Calculated properties

HSE06 predicts that monoclinic NpTiCl6 [C2/m] has a sizes of the largest moments within atomic spheres (Np) of 3.67 μB and a sizes of the largest moments within atomic spheres (Ti) of 0.85 μB.
HSE06 predicts that tetragonal Ce4ThN5 [I4/m] has a sizes of the largest moments within atomic spheres (Ce) of 0.90 μB.
HSE06 predicts that Sm2MnTiO6 [P21/c] (remark: 4f moments left out) has a sizes of the largest moments within atomic spheres (Mn) of 4.19 μB.
HSE06 gives monoclinic TlNiFe2Cl8 [Cm] a sizes of the largest moments within atomic spheres (Fe) of 3.91 μB, a sizes of the largest moments within atomic spheres (Ni) of 1.66 μB and a sizes of the largest moments within atomic spheres (Cl) of 0.17 μB.
HSE06 predicts that tetragonal Ba4As2P [I-42d] has a sizes of the largest moments within atomic spheres (As) of 0.25 μB and a sizes of the largest moments within atomic spheres (P) of 0.17 μB.
HSE06 gives triclinic NaTl2CuF8 [P-1] a sizes of the largest moments within atomic spheres (Cu) of 0.79 μB.
HSE06 gives MnFe(PO4)2 [Pmc21] a sizes of the largest moments within atomic spheres (Fe) of 4.02 μB and a sizes of the largest moments within atomic spheres (Mn) of 3.28 μB.
HSE06 gives KPdH2Cl8 [P-1] a sizes of the largest moments within atomic spheres (Cl) of 0.36 μB.
HSE06 predicts that trigonal CsYMnI6 [P312] has a sizes of the largest moments within atomic spheres (Mn) of 4.63 μB.
HSE06 predicts that tetragonal Cs2KMnCl6 [I4/mmm] has a sizes of the largest moments within atomic spheres (Mn) of 3.72 μB.
HSE06 gives triclinic SrV3(BO3)4 [P1] a sizes of the largest moments within atomic spheres (V) of 1.48 μB.
HSE06 gives triclinic RbCoF4 [P-1] a sizes of the largest moments within atomic spheres (Co) of 3.11 μB and a sizes of the largest moments within atomic spheres (F) of 0.20 μB.